First-principles data

## magnesium oxide (Fm-3m), Ga on the Mg site (GaMg), charge 0, spin 1/2, about Oh symmetry, nucleus: Mg with 6 O at 2.10 to 2.11 Å, 5.16 Å from the atom with the most spin, mean of 24 alike
r2SCAN on HSE06 geometries results
remark: this charge is never the stable one
quadrupole coupling eQVzz/h of ²⁵Mg: 0.17 MHz
net spin on the atom (in its Voronoi cell): 0.001 electrons